| compound | symmetry | functional | E_hull [meV/atom] | atomization energy per atom [eV/atom] | density [g/cm^3] | E_form (SOC) [eV/atom] |
|---|---|---|---|---|---|---|
| Sr6AsN2I3 | C2/m | r²SCAN+rVV10 | 29 | 3.83 | 4.76 | -1.433 |